crystal, symmetry, case, theory, remark, result
Na2PdO3, C2/m, "neutral interstitial Li atom, 36-atom simulation cell, with respect to the elemental phases", r2SCAN, -, E_form -0.43 eV
WRhNi6, I4/mmm, -, SevenNet-l3i5 (machine-learned potential), -, bulk elastic modulus 239 GPa
As3Te4, C2/m, -, r²SCAN+D3(BJ)-ATM, -, electronic DOS in a window of about ±0.4 eV centered on the Fermi energy 0.270 states/eV per atom
L12 PdCu3, Pm-3m, "Hf-for-Pd substitution, site fraction 1/8", r2SCAN, -, a 3.692 Å; avg. dopant–NN distance (12 neighbors) 2.648 Å; change in average atomic volume 1.667 %
V5InBC, Imm2, -, r2SCAN, -, ρ_calc 6.565 g/cm³; avg. NN distance rNN 2.202 Å; a 3.177 Å; unit cell dimension b 5.574 Å; c-axis lattice parameter 11.21 Å; average bond length from C to its 7 closest atoms 2.130 Å
TiMo6Al, C2/m, "neutral interstitial O atom, 24-atom host supercell", PBEsol, -, electronic DOS in a window of about ±0.4 eV centered on the Fermi energy 0.637 states/eV per atom
Pb4Cd3S5Te2, P1, "neutral Pb vacancy (site 2 of 4), 28-atom host supercell", PBEsol, -, average nearest-neighbor outward relaxation at the defect site -0.001 Å; greatest distance moved by any host atom 0.238 Å
La3Zn2, I4/mmm, "(101) slab, 7.3 Å thick film", LDA, doubtful: it includes the strain energy of another functional's geometry, surface energy per unit area 1.10 J/m²
ScMoO4F, C2/m, -, HSE06, -, computed largest gap near EF 5.330 eV; computed energy gap between occupied and unoccupied states 5.330 eV
Rb2AgNiF6, Fm-3m, "(110) slab, 8.9 Å thick film", SevenNet-l3i5 (machine-learned potential), -, surface energy per unit area 0.47 J/m²
Ta2Nb4Si5, C2/c, "neutral Nb on the Ta site, 44-atom host supercell", PBEsol, -, electronic DOS in a window of about ±0.4 eV centered on the Fermi energy 0.509 states/eV per atom
IrSbAs, P21/c, "(100) surface, 11.6 Å film", SevenNet-0 (machine-learned potential), -, surface energy per unit area 0.70 J/m²
TiCoNiCu, P4mm, -, r2SCAN, -, total magnetic moment per atom 0.13 Bohr magnetons per atom
CaThBr6, Pmma, "sheet, 2 layers", r²SCAN+D3(BJ), doubtful: the cell may not be fully relaxed, avg. NN distance rNN 2.973 Å; separation of the outermost nuclei along the surface normal 22.18 Å; mean interlayer spacing ⟨d⟩ 12.15 Å
ZrNbSn2S8, Pm, "Bi-for-Sn substitution (site 2 of 2), site fraction 1/8", rev-vdW-DF2, -, electronic DOS in a window of about ±0.4 eV centered on the Fermi energy 0.208 states/eV per atom
Cs3MnI5, I4/mcm, "neutral I interstitial, 36-atom cell, from the pure elements", MACE-MPA-0 (machine-learned potential), -, E_form 0.00 eV